γ-O₅Ti₃ [C2/c], cadmium atom occupying a titanium lattice site (site 1 of 2), 1 in every 12 substituted; BEEF-vdW (remark: doubtful: it includes the strain energy of another functional's geometry); substitution energy 3.6 eV
Hf4ZrCu [P4/mmm], Ta substituting for Zr, 1 in 4; PET-OMat-S (machine-learned potential); substitution energy 0.4 eV
Al₄Au₃Ca₂In [P4̄m2], mercury atom occupying an indium lattice site, 1 in every 4 substituted; HSE06; substitution energy 0.1 eV
L12 CrPt₃ [Pm3̄m], arsenic atom occupying a chromium lattice site, 1 in every 8 substituted; PET-OMat-S (machine-learned potential); substitution energy 0.9 eV
Ge₃Ni₅ [P6₃/mcm], silicon atom occupying a germanium lattice site, 1 in every 12 substituted; r²SCAN; substitution energy -0.8 eV
BeFr₂Se₂ [Ibam], aluminum atom occupying a beryllium lattice site, 1 in every 6 substituted; PET-MAD-S 1.6 (machine-learned potential); substitution energy 0.1 eV
kesterite Cu₂Se₄SnZn [I4̄], scandium atom occupying a copper lattice site (site 1 of 2), 1 in every 10 substituted; r²SCAN+rVV10+SOC (remark: doubtful: it includes the strain energy of another functional's geometry); substitution energy -1.6 eV
Al₃Ni₂Ru₂Ti [Cm], molybdenum atom occupying a titanium lattice site, 1 in every 4 substituted; r²SCAN+rVV10+SOC; substitution energy 2.3 eV
La₂Ni₃RuSi₄ [P4̄m2], palladium atom occupying a ruthenium lattice site, 1 in every 4 substituted; HSE06; substitution energy 0.2 eV
AlGe₃Pt₄Sr₂ [P4̄m2], silicon atom occupying a germanium lattice site (4-fold site), 1 in every 12 substituted; HSE06; substitution energy -0.2 eV
Mg₃S₂Te₄Zn₃ [P1], bismuth atom occupying a magnesium lattice site (next to 2 S and 2 Te), 1 in every 9 substituted; PET-OMat-S (machine-learned potential); substitution energy 2.8 eV
MgCd5Te6 [P2], Zn substituting for Cd (site 3 of 3), 1 in 10; HSE06 (remark: doubtful: it includes the strain energy of another functional's geometry); substitution energy 0.0 eV
rock-salt PbSe [Fm-3m], P substituting for Pb, 1 in 16; MS1 (remark: doubtful: it includes the strain energy of another functional's geometry); substitution energy 2.4 eV
Au₇In₂Sb₂Zn [Fmmm], platinum atom occupying a gold lattice site (6-fold site), 1 in every 14 substituted; PET-OMat-S (machine-learned potential); substitution energy -0.7 eV
NbSn₄Ta [I4/mcm], lead atom occupying a tin lattice site, 1 in every 16 substituted; MACE-MPA-0 (machine-learned potential); substitution energy 0.6 eV
CHf₂Ru₆ [Fm3̄m], boron atom occupying a carbon lattice site, 1 in every 4 substituted; MACE-MPA-0 (machine-learned potential); substitution energy -0.2 eV
Ge₃In₂N₈Zn₃ [Pm], carbon atom occupying a nitrogen lattice site (site 2 of 8), 1 in every 16 substituted; r²SCAN; substitution energy 2.1 eV
Cu₆GeZn₅ [P2/m], nickel atom occupying a copper lattice site (next to 4 Cu, 2 Ge and 6 Zn), 1 in every 12 substituted; LDA (remark: doubtful: it includes the strain energy of another functional's geometry); substitution energy -0.5 eV
GaO₂PS₂ [P1], antimony atom occupying a phosphorus lattice site, 1 in every 6 substituted; PBEsol; substitution energy 2.7 eV
Cu₂GeTe₄Zn [I4̄2m], tin atom occupying a germanium lattice site, 1 in every 4 substituted; BEEF-vdW; substitution energy -0.3 eV
chalcopyrite GeMgP₂, platinum atom occupying a magnesium lattice site, 1 in every 8 substituted; PBEsol; substitution energy 0.9 eV
PdPtSTe₃, gold atom occupying a platinum lattice site in a sheet, 1 in every 4 substituted; SCAN+rVV10; substitution energy 1.4 eV
anti-ReO3 Cu₃N, silver atom occupying a copper lattice site, 1 in every 24 substituted; BEEF-vdW (remark: doubtful: it includes the strain energy of another functional's geometry); substitution energy 0.7 eV
Sc2PBi [P63/mmc], Sn substituting for Bi, 1 in 8; r²SCAN; substitution energy 0.5 eV